cubic Ag3K4RbF12 (Im-3); r2SCAN; silver site moment: 0.36 μ_B; fluorine site moment: 0.07 μ_B
rhombohedral Pu3NpK3Te8 (R-3m); r2SCAN+rVV10; neptunium site moment: -3.25 μ_B; plutonium site moment: 4.97 μ_B
Y2Ni9In (Cmmm); r2SCAN; yttrium site moment: -0.05 μ_B
tetragonal RhNiLaSi2 (I-4m2); r2SCAN; lanthanum site moment: 0.04 μ_B; nickel site moment: 0.49 μ_B; rhodium site moment: 0.28 μ_B
triclinic C2H20CuLi2N6O22P6 (P-1); r2SCAN+rVV10; copper site moment: 0.75 μ_B
Li2EuSiO4 (I-42m); r2SCAN; europium site moment: 6.74 μ_B
tetragonal Pt3Pd2 (I4/mmm); r2SCAN; palladium site moment: 0.33 μ_B
tetragonal RuCuAc2O6 (I4/m); r2SCAN; copper site moment: 0.50 μ_B; ruthenium site moment: 1.28 μ_B